Simulation summary

formula & symmetry & case & theory & remark & result \\
\hline
YScN₂ & C2, No. 5 & (010)-plane biaxial strain: -1% & r2SCAN & - & cell length a 5.721 Å; unit cell dimension b 10.05 Å; length of lattice vector c 5.717 Å; ρ 5.209 g/cm3; average nearest-neighbour interatomic distance 2.286 Å; minimum first-shell distance around Y 2.333 Å \\
Sc₂ZrAs₃ & I4/mmm, No. 139 & in the Sc₂TiAs₃ lattice & LDA (VWN) & - & density of states within about 0.2 eV of the Fermi energy 0.293 states/eV per atom \\
TaNi6Cd & P4/mmm & - & r2SCAN & - & formation energy per atom -0.1 eV per atom \\
Pb₂FeTaO₆ & Pmm2, No. 25 & - & HSE06 & not the ground state; doubtful: it includes the strain energy of another functional's geometry & formation energy per atom -1.9 eV per atom \\
Hf₃Rh & Pm-3n, No. 223 & - & r2SCAN & - & lowest ω_opt(Γ) (< 0 if imaginary) 39.28 cm-1 \\
Cs₂TlPO₄ & Imm2, No. 44 & - & PBEsol & - & E_onset (α = 10 μm⁻¹) 3.840 eV; reflectance R at λ = 589 nm 10.86 %; refractive index at 589 nm 1.983; Im(ñ) at 589 nm 0.000; refractive index at 193 nm 1.483; Im(ñ) at 193 nm 0.541 \\
TiAg6Al5 & Cmmm & +0.5% biaxial strain in the (001) plane & r2SCAN & - & atomic volume 16 Å^3/atom \\
TiV₂MoO₆ & R3, No. 146 & - & LDA & - & net magnetic moment μ 0.2 Bohr magnetons per atom \\
Pb₂Sn₂SSe₃ & P4mm, No. 99 & - & optB88-vdW & - & formation energy per atom -0.6 eV per atom \\
C26H17I2NO4 & P-1 & - & HSE06+D3(BJ) & - & theoretical direct gap Eg,dir 3.893 eV \\
PbVS3 & Cmc21 & no spin & r2SCAN & - & theoretical E_gap 0.0 eV \\
Mn3Co & P63/mmc & at 2 GPa & r2SCAN & - & elastic stiffness constant C33 609.3 GPa; elastic stiffness constant C44 157.8 GPa; Hill-averaged Poisson ratio 0.282; longitudinal acoustic velocity (polycrystalline average) 7.599 km/s; S-wave velocity of the polycrystalline material 4.187 km/s; Debye temperature from elastic constants 641.4 K \\
Ir₇Zn & Fm-3m, No. 225 & - & r2SCAN & - & bulk modulus 340 GPa \\
Au3InSn3 & R-3 & - & HSE06 & - & density of states within about 0.4 eV of the Fermi energy 0.364 states/eV per atom \\
HgAg₄ & Immm, No. 71 & - & HSE06 & - & density of states within about 0.2 eV of the Fermi energy 0.236 states/eV per atom \\
Cd₅OTe₄ & I-4m2, No. 119 & - & r2SCAN & - & cell length a 4.488 Å; length of lattice vector c 29.94 Å; ρ 5.993 g/cm3; average nearest-neighbour interatomic distance 2.672 Å; minimum first-shell distance around Te 2.816 Å; longest center-to-vertex distance in the Te coordination polyhedron 2.838 Å \\